First-principles data

At the revTPSS level, Ti3W9Al4 (C2) (+1.6% biaxial strain in the (001) plane) shows a computed bandgap energy of 0.0 eV.
At the LDA level, Y2Sc4GaN7 (R3m) (at the lattice parameters of Y2Sc4InN7) shows a computed bandgap energy of 0.2 eV.
At the GGA-PBEsol level, gallium iron oxide (R32) shows a computed bandgap energy of 0.6 eV. Measurements on FeGaO3 (Pna21) find a band gap of 2.3 eV (approximate value).
At the GGA-PBEsol level, CrTiCN (R3m) (-3% biaxial strain in (0001), no Poisson relaxation) shows a computed bandgap energy of 0.0 eV.